With r2SCAN, we obtain for Sr2YGeS5 [Cmc21] a mean net atomic charge of Sr from Bader analysis of 1.57 e, a mean net atomic charge of Y from Bader analysis of 2.02 e, a mean net atomic charge of Ge from Bader analysis of 1.07 e and a mean net atomic charge of S from Bader analysis of -1.25 e.

With r2SCAN, we obtain for Zr₂NiGa₂ [C2/m] a mean net atomic charge of Zr from Bader analysis of 1.45 e, a mean net atomic charge of Ni from Bader analysis of -0.99 e and a mean net atomic charge of Ga from Bader analysis of -0.95 e.

Calculations on Mg₇In₂Ga [P3m1] with r2SCAN yield a mean net atomic charge of Mg from Bader analysis of 1.40 e, a mean net atomic charge of In from Bader analysis of -3.21 e and a mean net atomic charge of Ga from Bader analysis of -3.42 e.

With r2SCAN+rVV10, we obtain for Cs3RbAg2P2 [Pm] a mean net atomic charge of Cs from Bader analysis of 0.69 e, a mean net atomic charge of Rb from Bader analysis of 0.74 e, a mean net atomic charge of Ag from Bader analysis of -0.20 e and a mean net atomic charge of P from Bader analysis of -1.21 e.

Calculations on TiVRh₂ [Amm2] with r2SCAN yield a mean net atomic charge of Ti from Bader analysis of 1.42 e, a mean net atomic charge of V from Bader analysis of 1.06 e and a mean net atomic charge of Rh from Bader analysis of -1.24 e.

With r2SCAN+rVV10, we obtain for BaLaRh [R-3m] a mean net atomic charge of Ba from Bader analysis of 0.73 e, a mean net atomic charge of La from Bader analysis of 0.97 e and a mean net atomic charge of Rh from Bader analysis of -1.70 e.

With r2SCAN+rVV10, we obtain for Sc6Bi5Te [C2/m] a mean net atomic charge of Sc from Bader analysis of 1.55 e, a mean net atomic charge of Bi from Bader analysis of -1.58 e and a mean net atomic charge of Te from Bader analysis of -1.41 e.

Calculations on C₁₇H₁₅ClO₂S [P1̄] with r2SCAN+rVV10 yield a mean net atomic charge of C from Bader analysis of 0.03 e, a mean net atomic charge of H from Bader analysis of 0.05 e, a mean net atomic charge of O from Bader analysis of -1.24 e, a mean net atomic charge of S from Bader analysis of 1.41 e and a mean net atomic charge of Cl from Bader analysis of -0.25 e.

With r2SCAN, we obtain for Y₂Sc₄Ga₃N₃ [C2/c] a mean net atomic charge of Y from Bader analysis of 1.70 e, a mean net atomic charge of Sc from Bader analysis of 1.61 e, a mean net atomic charge of Ga from Bader analysis of -1.30 e and a mean net atomic charge of N from Bader analysis of -1.97 e.

With r2SCAN, we obtain for BaSrTaN₃ [C2/c] a mean net atomic charge of Ba from Bader analysis of 1.42 e, a mean net atomic charge of Sr from Bader analysis of 1.44 e, a mean net atomic charge of Ta from Bader analysis of 2.45 e and a mean net atomic charge of N from Bader analysis of -1.77 e.

Calculations on FeAu₅ [P6̄2m] with r2SCAN yield a mean net atomic charge of Fe from Bader analysis of 0.89 e and a mean net atomic charge of Au from Bader analysis of -0.18 e.

Calculations on C₁₀H₁₃N₅O₄ [P2₁] with r2SCAN+rVV10 yield a mean net atomic charge of C from Bader analysis of 0.66 e, a mean net atomic charge of H from Bader analysis of 0.20 e, a mean net atomic charge of O from Bader analysis of -1.22 e and a mean net atomic charge of N from Bader analysis of -0.86 e.